Calculated properties

6H-carborundum (space group P6₃mc, No. 186), started as P63mc (form 1) / PET-MAD-S 1.6+D3(BJ) (machine-learned potential) / ΔE relative to R3m: 0.51 meV/atom